DFT results

cobalt vanadium sulfide (CoVS3) (space group P2_1/m, No. 11), (100) surface, 17.5 Å film by GAM -> work function 5.6 eV
intermetallic RhCu3Al6 (space group P3m1, No. 156), (11-20) surface, 8.3 Å film by r2SCAN -> work function 4.7 eV
MoNiB2 (space group Pnma), (001) surface, 8.9 Å film by PBEsol -> work function 4.7 eV
tantalum cobalt boride (TaCo2B4) (space group Immm, No. 71), (001) surface, 12.4 Å film by r2SCAN -> work function 5.0 eV
Mg6RhAg (space group I4/mmm), (100) surface, 11.4 Å film by HSE06 -> work function 3.9 eV
iron gold antimonide (FeAuSb4) (space group P2/m, No. 10), (110) surface, 6.3 Å film by MS-PBEl -> work function 4.3 eV
NbRh5 (space group Cmmm), (100) surface, 5.7 Å film by HISS -> work function 4.7 eV
intermetallic PdNiCu4, (110) film, about 9 Å thick by r2SCAN -> work function 4.8 eV
intermetallic Hf5Ru4Co (space group P4/mmm, No. 123), (101) surface, 6.3 Å film by PBEsol -> work function 3.8 eV
intermetallic SrMg2Pt (space group R3m, No. 160), (11-20) surface, 13.8 Å film by HISS -> work function 3.1 eV
titanium vanadium carbide (TiV2C2) (space group Immm, No. 71), (010) surface, 6.0 Å film by LDA -> work function 4.4 eV
Pt2Ni (space group I41/amd), (001) surface, 5.7 Å film by r²SCAN+rVV10 -> work function 5.4 eV
intermetallic Fe8Al3 (space group R-3m, No. 166), (10-11) surface, 6.9 Å film by r2SCAN -> work function 4.1 eV
Ba2CaBiO6 (space group R-3), (11-20) surface, 6.1 Å film by r2SCAN -> work function 5.8 eV
intermetallic Ba2AuCu (space group R3m, No. 160), (11-20) surface, 6.8 Å film by r²SCAN+D4 -> work function 2.6 eV
intermetallic Ti4VBi2 (space group I4/mcm, No. 140), (101) surface, 11.4 Å film by PBEsol -> work function 3.9 eV